Computed values

According to GGA-PBEsol, a (100)-oriented surface of ZrPS (P4/nmm) (thickness t = 3.6 Å) has an average DOS within approximately ±0.2 eV of the Fermi level of 0.998 states/eV per atom. According to r²SCAN, a (100)-oriented surface of CaMnIrGe₂ (I4̄m2) (thickness t = 6.0 Å) has an average DOS within approximately ±0.2 eV of the Fermi level of 0.418 states/eV per atom, a spin polarization near EF of -4.46 % and a maximum spin magnetic moment on a single atom of 3.774 Bohr magnetons. According to r²SCAN+SOC, YTi₂Rh₂ (I4/mmm) has an average DOS within approximately ±0.2 eV of the Fermi level of 0.970 states/eV per atom. At the GGA-PBEsol level, a (112̄0)-oriented surface of HfAgZn (P6̄m2) (thickness t = 4.5 Å) shows an average DOS within approximately ±0.2 eV of the Fermi level of 0.788 states/eV per atom. According to r²SCAN, a (101̄0)-oriented surface of Nb₃CN₂ (P6̄2m) (thickness t = 8.9 Å) has an average DOS within approximately ±0.2 eV of the Fermi level of 0.489 states/eV per atom. At the SCAN+rVV10 level, a (0001)-oriented surface of BaMg₃ (P6₃/mmc) (thickness t = 5.4 Å) (remark: doubtful) shows an average DOS within approximately ±0.2 eV of the Fermi level of 0.659 states/eV per atom. At the r²SCAN level, the (110) surface of MgSc3In2 (P4/mmm) (7.5 Å film) shows an average DOS within approximately ±0.2 eV of the Fermi level of 1.191 states/eV per atom. According to r²SCAN, the (010) surface of RuB (Immm) (12.3 Å film) has an average DOS within approximately ±0.2 eV of the Fermi level of 0.452 states/eV per atom. According to r²SCAN, a (101̄0)-oriented surface of Y₃RuGa₃Ge₂ (P6̄2m) (thickness t = 11.9 Å) has an average DOS within approximately ±0.2 eV of the Fermi level of 0.420 states/eV per atom. At the GGA-PBEsol level, the (110) surface of PtPd4 (I4/m) (4.3 Å film) shows an average DOS within approximately ±0.2 eV of the Fermi level of 2.002 states/eV per atom. At the GGA-PBEsol level, a (0001)-oriented surface of Sc₄Pt₂Ag (R3̄m) (thickness t = 22.2 Å) shows an average DOS within approximately ±0.2 eV of the Fermi level of 0.811 states/eV per atom. According to r²SCAN, a (112̄0) surface slab of AuBi₂As (approximately 10 Å thick, indexed in the ordered unit cell, with Cu on the outermost Au sites) (remark: doubtful) has an average DOS within approximately ±0.2 eV of the Fermi level of 0.373 states/eV per atom. According to HSE, the (101) surface of Hf5Te4 (I4/m) (7.0 Å film) has an average DOS within approximately ±0.2 eV of the Fermi level of 0.551 states/eV per atom. At the PBEsol+SOC level, HoMn₂Si₂ (I4/mmm) shows an average DOS within approximately ±0.2 eV of the Fermi level of 1.074 states/eV per atom, a maximum spin magnetic moment on a single atom of 3.492 Bohr magnetons and a maximum on-site orbital magnetic moment (absolute value) of 3.512 Bohr magnetons. At the DFT-LDA level, Y4ScAs5 (I4/m) shows an average DOS within approximately ±0.2 eV of the Fermi level of 0.123 states/eV per atom. At the r²SCAN level, the (001) surface of NbIrB3 (Cmcm) (4.7 Å film) shows an average DOS within approximately ±0.2 eV of the Fermi level of 0.503 states/eV per atom. At the r²SCAN+SOC level, a (100)-oriented surface of SrPdSi₃ (I4mm) (thickness t = 10.7 Å) (remark: doubtful) shows an average DOS within approximately ±0.2 eV of the Fermi level of 0.353 states/eV per atom. According to HSE, the (100) surface of CrRu3 (Pmmn) (8.4 Å film) has an average DOS within approximately ±0.2 eV of the Fermi level of 0.673 states/eV per atom. At the BLYP level, SrY4Rh5 (P4/mmm) (remark: doubtful) shows an average DOS within approximately ±0.2 eV of the Fermi level of 0.536 states/eV per atom. At the LDA (VWN) level, a nanosheet of manganese ditelluride (P3̄m1) (1L nanosheet) shows an average DOS within approximately ±0.2 eV of the Fermi level of 0.656 states/eV per atom, a spin polarization near EF of -31.16 % and a maximum spin magnetic moment on a single atom of 2.924 Bohr magnetons. According to WC, a (100)-oriented surface of Ti₃InN (C2/m) (thickness t = 17.7 Å) has an average DOS within approximately ±0.2 eV of the Fermi level of 0.821 states/eV per atom. At the r²SCAN+SOC level, a (100)-oriented surface of SrScSb (P4/nmm) (thickness t = 9.0 Å) shows an average DOS within approximately ±0.2 eV of the Fermi level of 0.920 states/eV per atom. At the GGA-PBEsol level, Sc₅As₄Se (I4/m) shows an average DOS within approximately ±0.2 eV of the Fermi level of 0.218 states/eV per atom, a Hill shear modulus of 60.58 GPa, a VRH Young's modulus of 149.3 GPa, a C11 of 199.4 GPa, a C12 of 47.92 GPa and a C13 of 30.88 GPa. At the HSE level, a (101)-oriented surface of Al₈Si (I4/mmm) (thickness t = 7.2 Å) (remark: doubtful) shows an average DOS within approximately ±0.2 eV of the Fermi level of 0.407 states/eV per atom. At the TM level, the (100) surface of β-WB (Cmcm) (9.5 Å film) shows an average DOS within approximately ±0.2 eV of the Fermi level of 0.436 states/eV per atom. According to r²SCAN+SOC, a (101)-oriented surface of HfTi₂Si₂ (P4/mbm) (thickness t = 9.0 Å) has an average DOS within approximately ±0.2 eV of the Fermi level of 0.808 states/eV per atom. At the r²SCAN level, a (0001)-oriented surface of CoNi₂Al₄ (R3̄m) (thickness t = 12.9 Å) shows an average DOS within approximately ±0.2 eV of the Fermi level of 0.163 states/eV per atom. At the DFT-LDA level, a (010)-oriented surface of Sc₃SiTe₂ (C2/m) (thickness t = 12.0 Å) shows an average DOS within approximately ±0.2 eV of the Fermi level of 0.630 states/eV per atom. At the HSE level, the (11-20) surface of NiAs-type ScTe (P63/mmc) (18.2 Å film) shows an average DOS within approximately ±0.2 eV of the Fermi level of 0.501 states/eV per atom. At the r²SCAN level, Au₄In₃Sb₃ (P3m1) shows an average DOS within approximately ±0.2 eV of the Fermi level of 0.369 states/eV per atom. According to r²SCAN+SOC, La₄YAu₅ (P4/mmm) has an average DOS within approximately ±0.2 eV of the Fermi level of 0.714 states/eV per atom. At the HSE level, a (100)-oriented surface of SrPtGa₃ (Cmcm) (thickness t = 12.6 Å) (remark: doubtful) shows an average DOS within approximately ±0.2 eV of the Fermi level of 0.312 states/eV per atom.